Calculated properties

compound  space group  system  experiment  method  remark  net moment [μB/atom]
CoNi$_3$Fe$_3$Mn  Amm2, No. 38  superlattice period 1 + 1  -  r2SCAN+rVV10  -  2.1
Fe$_2$SeTe  P-6m2, No. 187  -  -  RPBE  -  1.1
Fe2SbTe  P-6m2  -  -  GGA-PBEsol  -  0.6
Fe$_4$RuPd  Cmme, No. 67  superlattice period 2 + 2  -  RPBE  -  1.9
Bi$_2$MnTe$_4$  -  nanosheet  -  LDA  -  0.7
VS2  -  sheet, two layers, turned 180°, S over V  -  GGA-PBEsol  -  0.2
Cu$_3$Pt$_2$Ir  P3m1, No. 156  -  -  GGA-PBE  -  0.1
Ni$_2$PtFe  Pmm2, No. 25  -  -  LDA  -  1.2
Mn2CuCoSn2  P-6m2  -  -  GGA-PBE  -  1.2
CoIr  R-3m  1 + 1 superlattice  -  GGA-PBE  not the ground state  0.9
VTe2  -  sheet, two layers, parallel, Te over V  -  PBE+D3(BJ)  -  0.2
bcc Fe  -  -  saturation moment per atom 2.217 μB  WC  -  2.2
Co$_2$Al$_2$WTi  P-4m2, No. 115  superlattice period 2 + 2  -  GGA-PBE  -  0.1
Al$_2$PtCo  P2$_1$, No. 4  -  -  GGA-PBEsol  -  0.1
MoVS2Se2  P3m1  -  -  LDA  -  0.1
AlMnIn$_2$O$_6$  P-3m1, No. 164  superlattice period 2 + 2  -  r²SCAN  -  0.4